Calculated properties

Q: What does GGA-PBE give for quartz-type GeO₂?
A: The computed minimum direct band gap is 3.317 eV.
When it is measured, the band gap is 6.6 eV (hexagonal, quartz type).

Q: What does r2SCAN meta-GGA give for HfZr2TiO8 (Cm) (-3.6% uniaxial strain along [100], other dimensions held)?
A: The computed minimum direct band gap is 3.568 eV.

Q: What does PBEsol+D3(BJ) give for InGaCdO₄ (R3m)?
A: The computed minimum direct band gap is 0.538 eV.

Task: estimate the PBE+D3(BJ) result for SnSSe (P2/m) (+3% [001] uniaxial strain).
Answer: computed minimum direct band gap 0.874 eV

Q: What does HSE06@PBE give for ordered In₀.₅Ga₀.₅AlO₃ (Cm) (-1% [100] uniaxial strain)?
A: The computed minimum direct band gap is 3.852 eV.

Q: What does GGA-PBE give for ordered Sn₀.₅Si₀.₅O₂ (C2)?
A: The computed minimum direct band gap is 2.961 eV.

Q: What does GW (G₀W₀@PBE) give for Ba2ZrTiO6 (Fm-3m)?
A: The computed minimum direct band gap is 3.647 eV.

Q: What does GGA-PBEsol give for HfGeSi₂O₈ (P3m1)?
A: The computed minimum direct band gap is 4.150 eV.

Task: estimate the DFT-LDA result for AlBN₂ (Amm2).
Answer: computed minimum direct band gap 2.748 eV

Task: estimate the DFT-LDA result for ordered Mg₀.₇₅Cd₀.₂₅S (P4̄3m) (-4.5% isotropic strain within the (111) plane).
Answer: computed minimum direct band gap 2.380 eV

Task: estimate the HSE06 hybrid DFT result for rock-salt ScN (Fm-3m) (+1.5% shear strain between [001] and [110]).
Answer: computed minimum direct band gap 1.973 eV
Experiment gives unstrained ScN (rock-salt, Fm-3m) a smallest direct gap of 2.1 eV.

Q: What does GLLB-SC give for ordered Mg₀.₅Zn₀.₅S₅ (C2/m) (cell parameters taken from MgCdS₁₀)?
A: The computed minimum direct band gap is 1.837 eV.